First-principles data

Within WC, W2FeB2 in Immm is found to have a DOS within ~0.2 eV of EF of 0.558 states/eV per atom. The (112̄0) surface plane of ordered In₀.₅Ga₀.₅As₀.₅Sb₀.₅ in R3m, No. 160 (d_slab = 6.6 Å) was studied in PBE, where its ionization energy equals 4.77 eV. The (11-20) surface of HgInAlO4 in R3m (6.7 Å film) was studied in PBE, where its CBM depth below vacuum equals 4.95 eV. Within r2SCAN, the (100) surface of In3Al2As2Sb3 in Imm2 (4.4 Å film) is found to have an ionization energy of 5.13 eV.